Formula & System & Functional & Remark & Result \\
\hline
reaction Ru(PhEt)(chd)* → Ru(cyclo[CH2CHCHCHCHCH])(PhEt)* + H* on Ru(0001) precovered with 0.6 PhEt per nm² & 1.59 nm² cell, PhEt: ethylbenzene, chd: 1,3-cyclohexadiene & harmonic transition-state theory on r2SCAN+rVV10//rev-vdW-DF2 & the same calculation in rev-vdW-DF2 missed its lab check on clean surfaces' barriers; may be too fast, as any rise to the separated fragments isn't counted & log10 of the forward rate constant in s⁻¹ (200 °C) 1.6; log10 of the forward rate constant in s⁻¹ (300 °C) 3.6; log10 of the forward rate constant in s⁻¹ (400 °C) 5.0 \\
splitting of surface-bound BH into adsorbed boron and hydrogen atoms on Mo(111) & - & harmonic transition-state theory on r2SCAN+rVV10//rev-vdW-DF2 & the same calculation in rev-vdW-DF2 missed its lab check on barriers & log10 of the forward rate constant in s⁻¹ (200 °C) 8.4; log10 of the forward rate constant in s⁻¹ (300 °C) 9.1; log10 of the forward rate constant in s⁻¹ (400 °C) 9.6; log10 of the backward rate constant in s⁻¹ (300 °C, per site at unit coverages) 8.4 \\